Simulation summary

Task: estimate the DFT (r2SCAN) result for rhombohedral Cu2MoBr6 (R-3, rhombohedral) (ε_biax = -2.4% in the (0001) plane).
Answer: theoretical band gap 0.00 eV

Task: estimate the hybrid DFT (HSE06) result for tetragonal MgB2GeN4 (I-42m, tetragonal).
Answer: theoretical band gap 4.51 eV